First-principles data

## orthorhombic Ga2Ca2O5 (space group Pbcm)
HSE06, with r2SCAN's spin-orbit correction results
calculated band gap energy E_g of the photodiode material: 4.03 eV

## HfW2O8 (space group C2/c), wavelength: 213, thickness: 1000, diameter: 30, bias: 2, gap: HSE06, bands: semilocal
HSE06, with r2SCAN's spin-orbit correction results
calculated band gap energy E_g of the photodiode material: 4.77 eV

## NaSbTeO6 (space group P321), wavelength: 248, thickness: 2000, diameter: 80, bias: 5, gap: HSE06, bands: semilocal, shift: 0.97
HSE06, with r2SCAN's spin-orbit correction and a shift set by hand results
remark: with an input set by hand
calculated band gap energy E_g of the photodiode material: 4.38 eV

## LaGaGeO5 (space group Pbam), wavelength: 193, thickness: 1200, diameter: 40, bias: 3, gap: G0W0, bands: semilocal
G₀W₀@r2SCAN, with r2SCAN's spin-orbit correction results
calculated band gap energy E_g of the photodiode material: 5.59 eV

## monoclinic Cd2Ge2AsP3 (space group C2), wavelength: 670, thickness: 2000, diameter: 20, bias: 3, gap: HSE06, bands: semilocal, shift: 0.24
HSE06, with r2SCAN's spin-orbit correction and a shift set by hand results
remark: with an input set by hand
calculated band gap energy E_g of the photodiode material: 1.58 eV

## orthorhombic GaY2SbO7 (space group Imma), wavelength: 248, thickness: 2000, diameter: 50, bias: 3, gap: HSE06, bands: semilocal, shift: 0.22
HSE06, with r2SCAN's spin-orbit correction and a shift set by hand results
remark: with an input set by hand
calculated band gap energy E_g of the photodiode material: 4.57 eV

## trigonal LaGeSbO6 (space group P312), wavelength: 193, thickness: 1200, diameter: 40, bias: 3, gap: HSE06, bands: semilocal
HSE06, with r2SCAN's spin-orbit correction results
calculated band gap energy E_g of the photodiode material: 5.52 eV

## B1 barium selenide, wavelength: 355, thickness: 2000, diameter: 80, bias: 5, gap: HSE06, bands: semilocal
HSE06, with r2SCAN's spin-orbit correction results
calculated band gap energy E_g of the photodiode material: 2.67 eV

## orthorhombic AlGaZnO4 (space group Imma), wavelength: 213, thickness: 1000, diameter: 30, bias: 2, gap: HSE06, bands: semilocal
HSE06, with r2SCAN's spin-orbit correction results
calculated band gap energy E_g of the photodiode material: 5.08 eV

## monoclinic SnGaLaSrO6 (space group P21), wavelength: 248, thickness: 2000, diameter: 50, bias: 3, gap: HSE06, bands: semilocal
HSE06, with r2SCAN's spin-orbit correction results
calculated band gap energy E_g of the photodiode material: 4.39 eV

## orthorhombic IrBeSbTe2 (space group Pca21), wavelength: 430, thickness: 500, diameter: 20, bias: 1.2, gap: HSE06, bands: semilocal
HSE06, with r2SCAN's spin-orbit correction results
calculated band gap energy E_g of the photodiode material: 1.46 eV

## orthorhombic In3PS3 (space group C2221), wavelength: 355, thickness: 2000, diameter: 50, bias: 3, gap: HSE06, bands: semilocal
HSE06, with r2SCAN's spin-orbit correction results
calculated band gap energy E_g of the photodiode material: 1.97 eV

## pyrite-type CdSe2 (space group Pa-3), wavelength: 630, thickness: 500, diameter: 5, bias: 0, gap: HSE06, bands: semilocal
HSE06, with r2SCAN's spin-orbit correction results
calculated band gap energy E_g of the photodiode material: 1.47 eV

## orthorhombic lanthanum gallate (space group Pnma), wavelength: 193, thickness: 2000, diameter: 50, bias: 3, gap: HSE06, bands: semilocal
HSE06, with r2SCAN's spin-orbit correction results
calculated band gap energy E_g of the photodiode material: 5.45 eV

## tetragonal Ga3In3As2P4 (space group I-42d), wavelength: 670, thickness: 2000, diameter: 20, bias: 3, gap: HSE06, bands: semilocal
HSE06, with r2SCAN's spin-orbit correction results
calculated band gap energy E_g of the photodiode material: 1.48 eV

## tetragonal ZrBi2O4F2 (space group I4/mmm), wavelength: 248, thickness: 2000, diameter: 80, bias: 5, gap: HSE06, bands: semilocal
HSE06, with r2SCAN's spin-orbit correction results
calculated band gap energy E_g of the photodiode material: 3.71 eV